At the SevenNet-0 (machine-learned potential) level, zinc pyroarsenate in C2/c shows a mean atomic volume of 13 A^3/atom. At the r²SCAN+rVV10 level, BiSbSeTe₂ in R-3m shows a mean atomic volume of 32 A^3/atom. At the MACE-MPA-0 (machine-learned potential) level, Cu₅Au₃ in Cmmm ((001)-plane biaxial strain: +2.4%) shows a mean atomic volume of 15 A^3/atom. According to r²SCAN, Ba2LuSbO6 in Fm-3m has a mean atomic volume of 15 A^3/atom.